Computed values

Crystal, Symmetry, System, Theory, Remark, Result
V-Ga-Ir compound V6GaIr, "Pm-3, no. 200", -, DFT (LDA), doubtful: it includes the strain energy of another functional's geometry, energy of formation -0.37 eV per atom
MoSi2-type Ti2Pd, I4/mmm, +0.5% uniaxial strain along [001], DFT (PBEsol), -, "density of states within about 0.2 eV of the Fermi level 0.626 states/eV per atom; mean Fermi velocity 4.204 10⁵ m/s; energy relative to the unstrained cell 0.091 meV/atom; uniaxial stress, positive in tension 0.424 GPa"
Sc2Ge2Te7, "C2/m, no. 12", -, DFT (PBEsol), -, energy of formation -0.34 eV per atom
titanium vanadium tin sulfide TiV2SnS8, "P2/m, no. 10", -, HSE06+D3(BJ), -, net moment 0.17 μB per atom
Rh-Co compound RhCo6, "C2/m, no. 12", (001) in-plane biaxial strain of +0.5%, DFT (r2SCAN), -, net moment 1.74 μB per atom
C6H6AlIO2, "P-1, no. 2", -, HSE06+D3, -, volume 12.4 Å³ per atom
Ag2ScAlO4, P2/m, -, hybrid DFT (HSE06), -, volume 12.4 Å³ per atom
La5Lu3Sb8, R-3m, -, DFT (r2SCAN), -, density 6.984 g/cm³; mean distance to the nearest neighbour 3.155 Å; lattice constant a 9.043 Å; lattice constant c 22.09 Å; mean distance from the Lu site to its 6 nearest neighbours 3.116 Å